formula  space group  case  functional  remark  result
4H-SiC  P63mc, hexagonal  Zn substitutional on Si, ground-state configuration in each charge state  DFT-r2SCAN  the spin is unsure; not checked against measurements  V_rel (q = 0) 4.7 Å3; slope of the defect formation energy versus biaxial strain in the (001) plane (tensile positive) for charge state 0 -54 meV/%; strain derivative of the defect formation energy under uniaxial tension along [100], charge state 0 -21 meV/%
bare, unpassivated (110) RuAl  -  surface Ru atom (bonded to 6 Al and 4 Ru, and to 2 C of the adsorbate; 0.2 Å above the adsorbate-free surface's top heavy atom; one of 2 alike) beside intact adsorbed pyridine, θ = 1.00 nm⁻²  PBEsol ΔSCF on r²SCAN+rVV10 geometries  its lab check passed, but had no case like this; its calibration, in a metal, may not carry over  Ru 3d5/2 binding energy (referenced to the Fermi level, calibrated to one measured line) 278.93 eV